| Crystal | Symmetry | System | Functional | Remark | Result |
|---|---|---|---|---|---|
| ZnSnSb0.5As1.5 | I-42d | random alloy | r2SCAN+rVV10 | - | enthalpy of mixing 14.6 meV/atom; ΔH_mix/[x(1 − x)] 0.155 eV per shared site; calculated density 5.62 g/cm³; (V − V_Vegard)/V_Vegard 0.0 % |
| Re₃Se₄Cl | P1̄, no. 2 | - | r2SCAN+rVV10 | - | formation energy per atom -0.57 eV atom⁻¹ |
| ZrS | I4₁md, no. 109 | (101) surface plane, terminated by a half layer of S over S and Zr, from the bulk band edges | DFT-r2SCAN | - | ionisation energy 4.72 eV |
| HfZrO₄ | Pc, no. 7 | Oᵢ–Oᵢ complex, an ordered alloy | PBE0 | the host may rearrange around O_i–O_i(+4); O_i–O_i(+4) may not be converged; the host may rearrange around O_i(+2) | association energy for (Oᵢ-Oᵢ)⁴⁺ from Oᵢ²⁺ + Oᵢ²⁺ (positive if bound) 0.20 eV |
| Ta3I7 | Cmce | - | DFT-HSE06 | - | theoretical monolayer band gap 1.37 eV |
| ZnAl4O7 | C2/c | (110) surface, ending in O over Al, from the bulk band edges | DFT-r2SCAN | - | electron affinity χ 2.52 eV |
| FeTaTe3 | P21/m | (101) surface, ending in Te over Te and Ta | r2SCAN+rVV10 | - | surface energy per unit area 0.41 J/m2 |
| Y₃NiAl₃Ge₂ | P6̄2m, no. 189 | (0001) surface plane, terminated by Y₃Ni over Al₃Ge₂ | DFT-r2SCAN | - | work function 3.45 eV |